DFT results

Formula & Symmetry & Functional & Result \\
\hline
AgBiCoF6 & P-31c & r²SCAN+U & Ag 4d electron count per atom (filled states) 10; occupied Ag 4d band center relative to the valence band maximum -0.74 eV; Bi 6s electron count per atom (filled states) 1.9; occupied Bi 6s band center relative to the valence band maximum -8.62 eV; Bi 6p electron count per atom (filled states) 0.9; occupied Bi 6p band center relative to the valence band maximum -5.37 eV \\
barium silver germanide (Ba$_{2}$AgGe) & P2$_{1}$/m & DFT (r2SCAN) & plasma frequency 2.10 eV; root-mean-square Fermi velocity 2.97 ×10⁵ m/s; product of electrical resistivity ρ and carrier mean free path λ 35.4 ×10⁻¹⁶ Ω m²; lowest plasma frequency ω$_{p}$ 1.56 eV; maximum plasma frequency 2.84 eV; resistivity scaling figure of merit ρλ for the best axis 19.7 ×10⁻¹⁶ Ω m² \\
C$_{8}$H$_{6}$Br$_{3}$NO & Pca2$_{1}$ & r²SCAN+rVV10 & magnitude of e²qQ/h at the N site 3.46 MHz; N NQR frequency ν$_{NQR}$ (highest line) 2.94 MHz \\
niobium vanadium molybdenum boride (NbVMo$_{2}$B$_{4}$) & Amm2 & DFT (r2SCAN) & modulus of rigidity 211 GPa; Young's modulus 513 GPa; Poisson coefficient 0.22; ρ$_{calc}$ 7.67 g/cc; bulk modulus under hydrostatic loading 300 GPa; elastic anisotropy (universal index) 0.07 \\